DFT results

Pd2Pt4Ge3 [Amm2]; MS2 (remark: doubtful: it includes the strain energy of another functional's geometry); ΔEf -0.46 eV/atom
SnGeS2Se2 [Pm], isolated sheet, 1 layer; vdW-DF-cx (remark: doubtful: it includes the strain energy of another functional's geometry); ΔEf -0.24 eV/atom